{"formula": "Al on Ga's site with added F near the interface of amorphous SiO2 on amorphous InGaZnO4 (model 2)", "case": "4.1 Å into the amorphous InGaZnO4 from interface 1", "xc": "hybrid DFT (HSE06)", "remark": "one site in one model; a metastable level; the glass itself may hold the carrier; includes a wider rearrangement of the stack; this method missed its lab check", "transition level above valence band of amorphous InGaZnO4 (+1/0) [eV]": 1.75, "transition level above valence band of amorphous InGaZnO4 (0/-1) [eV]": 0.62}
{"formula": "a Ga vacancy near the interface of amorphous Al2O3 on amorphous InGaZnO4", "case": "0.4 Å into the amorphous InGaZnO4 from interface 1", "xc": "TASK", "remark": "one site in one model; one charge is only metastable; includes a wider rearrangement of the stack; the same calculation in HSE06 missed its lab check", "transition level above valence band of amorphous InGaZnO4 (+2/+1) [eV]": -1.12}